Computed values

Task: estimate the r2SCAN result for the (001) surface of Zr3P (P42/n) (ending in Zr (out of ZrP) over P (out of ZrP), Zr, Zr, Zr, Zr, ZrP, ZrP and Zr).
Answer: tensile surface stress τ averaged over in-plane directions 1.6 N/m

Q: What does r²SCAN+rVV10 give for an inverse perovskite Ba3PbO(1 1 1) slab (No. 221) (terminated by a half-occupied layer of O, with Ba3Pb beneath)?
A: The tensile surface stress τ averaged over in-plane directions is 0.0 N/m.